Simulation summary

| compound | space group | case | method | remark | energy of formation [eV] |
|---|---|---|---|---|---|
| TaVMn2Ir2Al2 | P-4m2 | neutral Mn on the Ta site, 32-atom cell, μi = μi(pure element) | DFT-LDA | doubtful: it includes the strain energy of another functional's geometry | 1.69 |
| Ni3CuAl2 | P4/mmm | neutral vacancy on the Ni sublattice (next to 8 Al and 6 Ni), 24-atom cell, μi = μi(pure element) | HSE | doubtful: it includes the strain energy of another functional's geometry | 1.36 |
| ZrAuCu4 | F-43m | neutral vacancy on the Au sublattice, 24-atom cell, μi = μi(pure element) | vdW-DF2 | - | 1.80 |
| IrInO4 | P2/c | neutral vacancy on the In sublattice, 24-atom cell, μi = μi(pure element) | vdW-DF2 | doubtful: it includes the strain energy of another functional's geometry | 4.38 |